DFT results

Q: What does optB88-vdW//rev-vdW-DF2 give for the reaction RhH(PF3)4(g) + Al(N(CH3)2)3(g) → RhAl(s) + HN(CH3)2(g) + 4 PF3(g) + 2 CH3NCH2(g) + H2(g) (remark: this method missed its lab check, putting depositions too far uphill)?
A: The electronic energy change of the reaction, ΔE is 3.04 eV, the Gibbs reaction energy at 200 °C, all gases at 1 bar each is -1.90 eV, the Gibbs reaction energy at 300 °C, all gases at 1 bar each is -2.81 eV and the Gibbs reaction energy at 400 °C, all gases at 1 bar each is -3.72 eV.